unsupported (100) thin film of β-phase (C2/m) Ga2O3 with a thickness of 6 cation layers, Miller indices referred to a 12.2 × 3.0 × 5.8 Å cell, 2×1 surface cell, 2 H2O adsorbed per 35 Å² cell on each surface by one-shot HSE06 on r2SCAN+rVV10 orbitals and geometries (remark: not checked against measurements) -> energy relative to the bulk β (C2/m) phase and free H2O at 0 K 10.3 meV per cation
gaseous SiHCl2I, name: dichloroiodosilane by PBE0-D3(BJ)//ωB97X-D3(BJ) -> VIE 9.97 eV, adiabatic ionization energy (AIE) 9.67 eV
m-zirconium oxide, H at an interstitial site, net magnetization 1 μB (q = 0), 0 μB (q = -1), metastable geometry for q = 0 by DFT-r2SCAN (remark: one charge is never the lowest (negative U); such barriers missed their lab check, and real ones can be far lower) -> classical barrier for electron capture at charge state 0 (configuration-coordinate diagram) 0.03 eV, Marcus barrier height for electron trapping at the defect with charge 0 0.06 eV
(Mg, W)-codoped w-GaN with Mg on 37.5% and W on 12.5% of cation sites, relaxed lattice parameters and positions (zero stress), one Ga24Mg18W6N48 SQS, no configurational averaging by DFT-r2SCAN (remark: not checked against measurements; the gap is narrow, which makes responses unsure) -> c-axis longitudinal speed of sound under open-circuit conditions 5.98 km/s
oxygen vacancy in TiN(001)/m-ZrO2(010)/TiN(001) stack with 5.5 extra O atoms per nm², within the monoclinic ZrO2 layer, d = 4.4 Å from the electrode's outermost plane, interface 1, 4 Zr neighbours, 9.2×10¹³ cm^-2 by DFT-r2SCAN (remark: one site in one model; only metastable here; only its sign was checked against measurements) -> electron Schottky barrier shift (positive if the effective work function rises) -0.24 eV
vapor-phase ligand metathesis of BBr3 with BH3 giving BHBr2 and BH2Br by r2SCAN-D4//ωB97X-D3(BJ) (remark: not checked against measurements) -> molar reaction enthalpy Δ_rH at T = 298 K -27.9 kJ mol⁻¹
a Ge dangling bond (backed by three Ge) near the interface of SiO2 on Ge(001), 0.7 Å into the Ge from interface 1, total charge 0, reaction: Ge• + HF → Ge-F + H by RPBE (remark: one path at one site in one model; the released atom ends up bonded, not free; an end point may not be fully relaxed; not checked against measurements) -> forward energy barrier 1.75 eV, backward barrier 1.04 eV, E_FS − E_IS 0.70 eV
HfBr4 on Si0.5Ge0.5(100)-(2×1):H, one H on every dimer atom, not dissociated, surface concentration 0.82E14 cm-2 by r2SCAN+rVV10 in VASP (remark: not checked against measurements; one random arrangement of the alloy) -> electronic adsorption energy ΔE_ads, exothermic negative -0.54 eV
InP (indium(III) phosphide) in F-43m, Sb replacing P at the coherent twin interface with (111) twin plane, rotation twin, charge state 0, relative to the same site in the bulk by r2SCAN (VASP) (remark: not checked against measurements) -> relative energy of the site with local hexagonal stacking 1.3 Å from the fault midplane on the cation-face side -0.004 eV, segregation energy E_seg (negative if favorable) in locally cubic stacking, 2.1 Å from the fault center on the anion-face side -0.001 eV, relative energy of the site with local cubic stacking 4.7 Å from the fault midplane on the cation-face side -0.001 eV, segregation energy E_seg (negative if favorable) in locally cubic stacking, 5.6 Å from the fault center on the anion-face side 0.000 eV
tetragonal (P42/nmc) ZrO2 with Sr on 6.25% of the cation sites and compensating vacancies on 3.12% of the O sites, clamped to the polar phase's (001) plane at -2% biaxial strain, in its own lowest orientation, one quasi-random Zr30Sr2O62 cell by r2SCAN+rVV10 -> calculated density 6.087 g/cm3, effective polar phonon frequency 233 cm-1
amorphous In-Zn-O with In:Zn = 1:3, O atom (neighbours Zn at 1.89 Å (which has 3 O), In at 2.09 Å (4 O), In at 2.13 Å (6 O); 3.0 Å from the defect) at an O vacancy holding one H (charge -1; as H on metal; the missing O was bonded to 1 In and 3 Zn; nearest metals Zn at 2.0 Å, Zn at 2.1 Å, Zn at 2.4 Å, In at 2.5 Å and Zn at 3.1 Å) by LAK ΔSCF on r2SCAN geometries (remark: not checked against measurements; a learned potential made the glass; it may ionize in a larger cell; metals trap two of the electrons, and in HSE06 such forms are almost never as stable as charge +1; includes a lasting rearrangement of the glass; without the cell's charged background, about 0.2 eV higher per unit of positive charge) -> O 1s BE shift vs. mean O BE of the defect-free film -0.67 eV
a-HfO2, reaction Hf-O + CH3OH → Hf-OCH3 + H-O of one molecule with one Hf-O bond, mean from a sample of 3 typical bonds by r2SCAN+rVV10 (remark: this method missed its lab check on reaction energies; a learned potential made the glass; the search is unsure in glasses with a metal; many such bonds gave no path; at some sites the attacked bond doesn't fully break) -> ΔE_r with respect to the isolated gas molecule and the empty glass host (exothermic if < 0) 3.09 eV